[HSE06+D3] TaV3Se10 in Pm: theoretical band gap = 1.04 eV
[DFT-PBEsol] ordered Ge5Sn0.5Si1.5C in Cm: volume = 19.7 Å³/atom
[r2SCAN+D3(BJ)] ScPd2Ga (11-20) in P63/mmc, thickness t = 10.6 Å: work function = 4.22 eV
[DFT-r2SCAN] Ti2CrMnO8 in Cm: magnetic moment = 0.42 μB/atom
[DFT-PBEsol] ZnHfN2 in I-42d: bulk modulus = 154 GPa
[DFT-HSE06] CrMnAl in I4mm, iron replacing chromium (Fe(Cr)), site fraction 1/9: substitution energy = 0.68 eV
[DFT-r2SCAN] Nb3Mo3SnGe in R3, In substituting for Sn, 1 in 4: density of states within about 0.4 eV of the Fermi level = 0.470 states/eV per atom
[DFT-r2SCAN] ordered AgInS0.5Se1.5 in C2, oxygen replacing sulfur (O(S)), site fraction 1/4: substitution energy = -0.52 eV
[DFT-r2SCAN] Ni10InSn5 in Immm: density = 9.584 g/cm³, mean distance to the nearest neighbour = 2.554 Å, lattice constant a = 6.728 Å, lattice constant b = 8.119 Å, lattice constant c = 8.217 Å, mean distance from In to its 12 nearest neighbours = 2.769 Å
[optB88-vdW] Ag2ClF2 in Fddd, (001) surface, 9.5 Å film: surface energy = 0.41 J/m2
[DFT-PBEsol] MgAgCu2 (1 0 0) in I-4m2, thickness t = 7.7 Å: work function = 4.12 eV
[EAM (force field)] MoPt5Cu4 in P4/mmm, (110) surface, 5.8 Å film: surface energy = 2.39 J/m2
[DFT-PBEsol] B11 TiAg in P4/nmm (remark: doubtful): density of states within about 0.2 eV of the Fermi level = 0.564 states/eV per atom, mean Fermi velocity = 2.446 10⁵ m/s
[GAM] V7Al in Cmmm: density of states within about 0.4 eV of the Fermi level = 1.289 states/eV per atom
[BEEF-vdW] ordered RhPSe0.5S0.5 in P21: median energy of the optical transitions = 2.945 eV, energy of mixing from RhPSe and RhPS in the P213 structure = 14.25 meV/atom
[DFT-HSE06] RuAsS in P21: lattice constant a = 5.879 Å, lattice constant b = 5.891 Å, lattice constant c = 5.959 Å, density = 7.236 g/cm³, mean distance to the nearest neighbour = 2.313 Å, β of the conventional cell = 112.3 ° [expt.: RuAsS (arsenopyrite type, P21/c): density = 7.08 g/cm³ (298 K, X-ray density)]